First-principles data

Within RPA@r²SCAN, Ga3AlN2As2 (space group P3m1) is found to have an enthalpy of formation of -0.29 eV atom⁻¹.
CsSrSb₂As₂ (space group Pm) was studied in TM (remark: doubtful: it includes the strain energy of another functional's geometry), where its enthalpy of formation equals -0.56 eV atom⁻¹.
Cs₃F₂Cl (space group P3̄m1) was studied in DFT (LDA) (remark: doubtful: it includes the strain energy of another functional's geometry), where its enthalpy of formation equals -2.57 eV atom⁻¹.
Within WC, chalcopyrite magnesium silicon diphosphide (space group I4̄2d) is found to have an enthalpy of formation of -0.42 eV atom⁻¹.
Within hybrid DFT (HSE06), Ti₂CoIr₃ (space group R3̄m) is found to have an enthalpy of formation of -0.33 eV atom⁻¹.
SiTe2 (space group I-42d) was studied in SCAN+rVV10, where its enthalpy of formation equals -0.03 eV atom⁻¹.
Within DFT (r2SCAN), TaNb2Au6Ga3 (space group Cmmm) is found to have an enthalpy of formation of -0.10 eV atom⁻¹.
Within DFT-PBEsol, MgZn₄Te₅ (space group I4̄m2) is found to have an enthalpy of formation of -0.48 eV atom⁻¹.
Within r²SCAN+rVV10, PbCdSe₂ (space group R3m) is found to have an enthalpy of formation of -0.60 eV atom⁻¹.
Al₄SnSiSe₂ (space group I4̄) was studied in DFT (LDA), where its enthalpy of formation equals -0.25 eV atom⁻¹.
Within DFT (r2SCAN), Mn₂Co₄Al₃In₃ (space group I4/mmm) is found to have an enthalpy of formation of -0.08 eV atom⁻¹.
Within DFT (r2SCAN), SrLaAsS (space group R3m) is found to have an enthalpy of formation of -2.10 eV atom⁻¹.
GaSiSb (space group P3̄m1) was studied in DFT-PBEsol, where its enthalpy of formation equals 0.05 eV atom⁻¹.
Within r²SCAN+D3(BJ), Sr₂AuO₂I (space group R3̄m) is found to have an enthalpy of formation of -2.17 eV atom⁻¹.
AuCu₅ (space group P6̄2m) was studied in DFT (r2SCAN), where its enthalpy of formation equals 0.00 eV atom⁻¹.
Within PET-OMat-S (machine-learned potential), Mg₃Au₄Sn (space group Im3̄m) is found to have an enthalpy of formation of -0.48 eV atom⁻¹.
Pb₂Ge₃Si₃ (space group Pm) was studied in PET-OMAD-S (machine-learned potential), where its enthalpy of formation equals 0.23 eV atom⁻¹.
GaAl6P6As (space group R3m) was studied in DFT-PBEsol, where its enthalpy of formation equals -0.53 eV atom⁻¹.
Within r²SCAN+D4, silver aluminium oxide (space group P6₃/mmc) is found to have an enthalpy of formation of -2.27 eV atom⁻¹.
Within DFT-PBEsol, CsCuTe (space group P63/mmc) is found to have an enthalpy of formation of -0.56 eV atom⁻¹.
Within DFT (LDA), SiGeS₄ (space group I4₁/a) is found to have an enthalpy of formation of -0.54 eV atom⁻¹.
Within SCAN+rVV10, BaBi₂O₄ (space group Cmcm) (remark: doubtful: it includes the strain energy of another functional's geometry) is found to have an enthalpy of formation of -1.70 eV atom⁻¹.
Within WC, RbSnInCl₆ (space group P312) is found to have an enthalpy of formation of -1.33 eV atom⁻¹.
K₃RbPd₂O₄ (space group Cm) was studied in r²SCAN+D3(BJ) (remark: doubtful: it includes the strain energy of another functional's geometry), where its enthalpy of formation equals -1.21 eV atom⁻¹.